When Cs2NpBr6 (space group Fm-3m) is calculated with r2SCAN (remark: doubtful: the cell isn't fully relaxed), the largest local magnetic moment (spin contribution) is 3.199 Bohr magnetons.

When Cr$_2$VNb$_2$N$_5$ (space group P-1) (C2/m order) is calculated with HISS, the largest local magnetic moment (spin contribution) is 2.585 Bohr magnetons.